Calculated properties

compound & space group & case & theory & remark & result \\
\hline
reaction Rh(CH2CHCH2)(CO)2(g) + 2 Al(CH3)2Cl(g) → RhAl(s) + Al(CH3)Cl2(g) + CH3CHCH2(g) + 3/2 C2H2(g) + 2 CO(g) + 5/2 H2(g) & - & - & r2SCAN+rVV10//rev-vdW-DF2 & this method missed its lab check, putting depositions too far uphill & electronic reaction energy 3.75 eV; reaction free energy with each gas at 1 bar (200 °C) 0.32 eV; reaction free energy with each gas at 1 bar (300 °C) -0.27 eV; reaction free energy with each gas at 1 bar (400 °C) -0.86 eV \\
product complex of the gas-phase ligand exchange Ti(CH3)2Cp2 + AlH3 → TiH(CH3)Cp2 + AlH2(CH3) & - & 2S+1 = 1 & ωB97X-D3(BJ) & - & Ti-C distance (bond that the reaction breaks) 4.20 Å; Ti-C Mayer bond order (bond that the reaction breaks) 0.02; Al-H distance (bond that the reaction breaks) 1.74 Å; Al-H Mayer bond order (bond that the reaction breaks) 0.30; Ti-H distance (bond that the reaction forms) 1.71 Å; Ti-H Mayer bond order (bond that the reaction forms) 0.61 \\
a shorted capacitor of tetragonal (P4mm) KNbO3 (001) between SrO-ended SrRuO3(001) electrodes & - & 17 cation planes thick, ending in NbO2, cubic perovskite SrRuO3 strained to fit the film, abrupt single-domain model & spin-polarized r2SCAN+rVV10 on geometries relaxed without spin & the same calculation in r2SCAN+rVV10 missed its lab check; carriers spilled into the film in r2SCAN+rVV10, so barriers and fields reflect a pinned band edge, not the interface; includes any change in the interface's bonding & change in the electron barrier on polarization switching (pointing away from the electrode minus toward it) 0.49 eV \\
second intermediate in the aqueous cleavage of the Si-N bond of Si(NH2)2(OH)-NHSiH3 (a cluster model of silicon nitride) by NH2OH (by its O) & - & 3 further explicit waters, etchant at 1 mol/L, associative path; at this point: adduct & B3LYP-D4/C-PCM & - & Si-N distance (bond to the leaving group) 1.735 Å \\
amorphous SiO$_2$ surface with an OH density of 4.1 nm⁻² & - & reaction [C5H9O2]* + HfCl4 → Cl* + [C5H9O2]HfCl3 at a full inhibitor layer of pivalic acid (bound by tBuCOOH + OH* → C5H9O2* + H2O; 2.8 per nm²), 1.45 nm² periodic slab model & r2SCAN+rVV10 & not checked against measurements; a higher saddle may lie on the way; one patch of a glass that a learned potential made; the slab has a lower form & transition-state energy (relative to the separated reactants) 0.12 eV; activation barrier (from the adsorbed state) 1.23 eV \\
substitution of NH$_3$ for H$_2$O in aqueous [Pt(H$_2$O)$_4$]²⁺ to form [Pt(NH$_3$)(H$_2$O)$_3$]²⁺ & - & - & ωB97M-V/SMD//B3LYP-D4 with no outer waters & this method missed its lab check; the method's mean absolute error on like measurements is 8.1 log units & log10 of the binding constant at 25 °C 16.5; standard Gibbs energy of reaction at 25 °C -94.0 kJ/mol \\
reaction SiH2SiH2* → 2 SiH2* on Ni-terminated δ-Ni2Si(100) (axes b < a < c) & - & - & RPBE//rev-vdW-DF2 & not checked against measurements & reaction energy (each species adsorbed separately) 0.16 eV \\
Ni3Al & Pm-3m & interstitial F, under 1 bar each of HF and H2, if no compound forms & r²SCAN & not checked against measurements; run without spin, though r2SCAN would give the crystal moments & log10 of the solubility in F atoms per host atom (100 °C) -52.3; log10 of the solubility in F atoms per host atom (400 °C) -31.1; log10 of the solubility in F atoms per host atom (800 °C) -21.2 \\
(0001)-oriented 4H-SiC whose topmost Si atoms each carry one OH & - & etch step (*C)3Si(OH) + HF(g) → (*C)2SiF(OH) + *CH (HF breaking the Si-C back bond), lateral cell size: 0.98 nm² & r2SCAN+rVV10 & on the hexagonally stacked one of this polytype's two terraces & zero-point correction to the activation barrier (from the adsorbed state) -0.12 eV; zero-point correction to the transition-state energy (relative to the separated reactants) -0.03 eV; zero-point correction to the adsorption energy before reaction 0.09 eV; zero-point correction to the reaction energy (from the separated reactants to the product) 0.12 eV \\
the transition state of the gas-phase ligand exchange IrF6 + AlCl3 → IrClF5 + AlCl2F & - & quartet path & ωB97X-D3(BJ) & - & Al-F distance (forming bond) 1.67 Å; Al-F Mayer bond order (forming bond) 1.03 \\
loss of NiPr$_2$ from SiF$_2$(NiPr$_2$) to give SiF$_2$ in the gas phase & - & - & ωB97M-V//ωB97X-D3(BJ) & not checked against measurements & bond dissociation energy at 0 K 1.82 eV \\
H-covered InP(001)-2×2 & - & neutral N atom on P's site, each dimer carrying one hydrogen atom, supercell area 1.39 nm² & r2SCAN+rVV10 & this method missed its lab check & segregation energy from the ninth atomic layer to the top atomic layer (a covered site) (negative if favourable) -0.61 eV; segregation energy from the ninth atomic layer to the top atomic layer (a threefold site next to one anion) (negative if favourable) -0.26 eV; segregation energy from the ninth atomic layer to the third atomic layer (negative if favourable) -0.55 eV; segregation energy from the ninth atomic layer to the fifth atomic layer (negative if favourable) -0.03 eV; segregation energy from the ninth atomic layer to the seventh atomic layer (negative if favourable) -0.14 eV \\